Calculated properties

Cu [Fm-3m], solute Al on the (100) surface, unreconstructed, with the step along [011], on the vicinal (9 -1 1) surface with terraces 11.4 Å wide, one Al per 7.6 Å of step, with Al attached to the step as an adatom by PBEsol (remark: converged only to about 0.04 eV) => work function minus that of the bare surface -0.13 eV